Calculated properties

Calculations on Ba₂EuReO₆ (barium europium rhenium oxide) (Fm3̄m) with DFT-r2SCAN yield a Ba 5d PDOS at EF (states/eV/Ba atom) of 0.071, a Eu 5d PDOS at EF (states/eV/Eu atom) of 0.11, a Eu 4f PDOS at EF (states/eV/Eu atom) of 1.82, a Re 5d PDOS at EF (states/eV/Re atom) of 1.40 and an O 2p PDOS at EF (states/eV/O atom) of 0.17.
Calculations on Cs₂Cu₂AuI₆ (cesium copper gold iodide) (C2/m) with r2SCAN+rVV10 yield a first-neighbor distance r(Cu–I) of 2.50 Å, a first-neighbor distance r(Au–I) of 2.77 Å and a first-neighbor distance r(Cs–Au) of 3.68 Å.
With DFT-r2SCAN, we obtain for La₇Mg intermetallic (Fm3̄m) a La 5d PDOS at EF (states/eV/La atom) of 0.93 and a La 4f PDOS at EF (states/eV/La atom) of 0.11.
With r2SCAN+U+rVV10, we obtain for KBiVCl₆ (potassium bismuth vanadium chloride) (P3̄1c) an in-plane (ab) electron effective mass of 5.2 m0 and an electron mass parallel to the c-axis of 6.2 m0.
Calculations on Mg₃CrRh₄ intermetallic (P4/mmm) with DFT-r2SCAN yield a Cr 3d electron count per atom (filled states) of 4.8, a mean energy of the filled chromium 3d states measured from the Fermi level of -2.01 eV, a Rh 4d electron count per atom (filled states) of 8.7 and a mean energy of the filled rhodium 4d states measured from the Fermi level of -2.19 eV.
With r2SCAN+rVV10, we obtain for AlCCl₄CuO (P1̄) a slope of Eg versus pressure of -119 meV/GPa, a calculated change in band gap per unit volumetric strain of 1.35 eV, a calculated aV (lowest direct gap) of 1.09 eV and a bulk modulus B of 11.4 GPa.
Calculations on BrCu₆GaO₈ (Fm3̄m) with r2SCAN shifted to the HSE06 gap yield an optical absorption coefficient for vertical transitions at a wavelength of 589 nm of 17 per μm and an ideal solar conversion efficiency of a 0.5 micron thick PV cell without phonon-assisted absorption of 17.3 %.
Calculations on Ni₁₁As₈ (nickel arsenide) (P4₁2₁2) with DFT-r2SCAN yield a hyperbolic window width of 0.00 eV and an absorptive part ε2 of the interband dielectric function averaged from 800 to 2500 nm of 50.
Calculations on Pd₂CuAg₃ intermetallic (P1̄) with DFT-r2SCAN yield a Pd 4d electron count per atom (filled states) of 9.5, a mean energy of the filled palladium 4d states measured from the Fermi level of -2.28 eV, a Cu 3d electron count per atom (filled states) of 9.8, a mean energy of the filled copper 3d states measured from the Fermi level of -2.20 eV, an Ag 4d electron count per atom (filled states) of 9.9 and a mean energy of the filled silver 4d states measured from the Fermi level of -4.68 eV.
With DFT-r2SCAN, we obtain for LaAu₅Ga₃ intermetallic (Cmcm) a La 5d PDOS at EF (states/eV/La atom) of 0.60, a La 4f PDOS at EF (states/eV/La atom) of 0.10, an Au 5d PDOS at EF (states/eV/Au atom) of 0.079, a Ga 4s PDOS at EF (states/eV/Ga atom) of 0.073 and a Ga 4p PDOS at EF (states/eV/Ga atom) of 0.37.
With DFT-r2SCAN, we obtain for CaBiF₅ (calcium bismuth fluoride) (P2₁/c) a formation energy from the elements of -3.27 eV atom⁻¹.
Calculations on Mg₂CoTa₂O₈ (magnesium cobalt tantalum oxide) (C2/c) with r2SCAN+U yield a slope of Eg versus pressure of -14.8 meV/GPa, a calculated change in band gap per unit volumetric strain of 2.27 eV, a calculated aV (lowest direct gap) of 2.07 eV, a normalized volume derivative of the magnetic moment, (V/M)(dM/dV) of -0.02 and a bulk modulus B of 153 GPa.